DFT results

Compound & Symmetry & Method & Result & measured \\
\hline
pyrite-type lead dioxide & - & SevenNet-0 (machine-learned potential) & formation energy -0.81 eV per atom & PbO2 (β, tetragonal, P42/mnm): formation enthalpy -276.6 kJ/mol (298 K) \\
RbCd$_{4}$P$_{2}$Bi & R-3m & mBEEF & density of states within about 0.2 eV of the Fermi level 0.110 states/eV per atom & - \\